Computed values

DFT (r2SCAN) run on orthorhombic YCo3Ti2N4 (Amm2) (remark: the magnetic order is undecided) finished: magnetic moment per atom = 0.61 μB/atom
r2SCAN+rVV10 run on orthorhombic In4As2Se3 (Imm2) finished: magnetic moment per atom = 0.00 μB/atom
r2SCAN+U run on hexagonal Cu3FeSc4O9 (P-6m2) finished: magnetic moment per atom = 0.00 μB/atom
r2SCAN+rVV10 run on MoMn3As3 (Cmcm) finished: magnetic moment per atom = 0.00 μB/atom
DFT (r2SCAN) run on TaNb2O5 (P-1) (remark: the magnetic order is undecided) finished: magnetic moment per atom = 0.02 μB/atom
DFT (r2SCAN) run on Ba2GeSiP4 (C2/c) finished: magnetic moment per atom = 0.00 μB/atom
DFT (r2SCAN) run on rhombohedral YNb3O6 (R32) finished: magnetic moment per atom = 0.00 μB/atom
DFT (r2SCAN) run on hexagonal Zn3N2 (P63/mmc) finished: magnetic moment per atom = 0.00 μB/atom